According to r2SCAN, CdSn4Se5 (space group I4/m) (at a pressure of 1.5 GPa) has a (V − V_0)/V_0 of -2.722 %.